First-principles data

1. bare Ru(0001), reaction C3H8ClSi* → CH2* + C2H6ClSi* at a full inhibitor layer of chlorotrimethylsilane (bound by SiMe3Cl → SiC3H8Cl* + ½ H2; 2.5 per nm²), 1.57 nm² cell: optB88-vdW//r2SCAN+rVV10 (remark: r2SCAN+rVV10 missed its lab check on layers' densities and losses; some of the layer's molecules broke further as it was packed; the products may lie far above their lowest places) energy change of reaction, with the products still adsorbed -0.21 eV
2. OH-terminated amorphous SiO2 (4.1 OH nm⁻²), reaction O-H* + Ru(EtCp)2 → O-Ru(EtCp)* + EtCpH (Ru(EtCp)2 = bis(ethylcyclopentadienyl)ruthenium) at a full inhibitor layer of (dimethylamino)dimethyl(3,3,3-trifluoropropyl)silane (bound by SiMe2(C2H4CF3)(NMe2) + H* → SiC5H10F3* + C2H7N; 2.1 per nm²), 1.45 nm² supercell: optB88-vdW//r2SCAN+rVV10 (remark: not checked against measurements; one patch of a glass that a learned potential made; the slab has a lower form) adsorbed-product state energy with respect to the isolated reactants 0.87 eV